We ran r2SCAN+rVV10 on one Kr atom in densified amorphous SiO2 (at one cell's lowest site, centred 2.73 Å from the nearest atom of the undisturbed glass, closest contact Kr to O 2.93 Å, at rest) (remark: the glass is a bond-switching model) and found that its Bader charge of Kr is 0.02 e, its largest displacement of an atom of the glass is 0.27 Å and its strain energy of the glass is 0.16 eV. When one Kr atom in amorphous-phase Al2O3 (at one cell's lowest site, centred 2.5 Å from the nearest atom of the undisturbed glass, closest contact Kr to O 2.72 Å, at rest) is calculated with r2SCAN+rVV10 (remark: a learned potential made the glass; bonds of the glass change), the Bader charge of Kr is -0.03 e, the largest displacement of an atom of the glass is 0.31 Å and the strain energy of the glass is 0.57 eV. When one Kr atom in hydrogenated a-SiCN containing 21 atom % H (Si46N32C26H28 supercell) (at one cell's bottleneck, in a ring of 9 Si, 4 C and 5 N atoms, centred 1.28 Å from the nearest atom of the undisturbed glass, closest contact Kr to H 2.17 Å, at the transition state) is calculated with r2SCAN+rVV10 (remark: the glass is a bond-switching model), the Bader charge of Kr is 0.00 e, the largest displacement of an atom of the glass is 1.37 Å and the strain energy of the glass is 1.78 eV. We ran r2SCAN+rVV10 on one Kr atom in hydrogenated amorphous silicon nitride (SiN:H) with 20% H (modelled as Si44N62H26) (at one cell's lowest site, centred 2.15 Å from the nearest atom of the undisturbed glass, closest contact Kr to H 2.34 Å, at rest) (remark: the glass is a bond-switching model) and found that its Bader charge of Kr is 0.00 e, its largest displacement of an atom of the glass is 0.37 Å and its strain energy of the glass is 0.27 eV.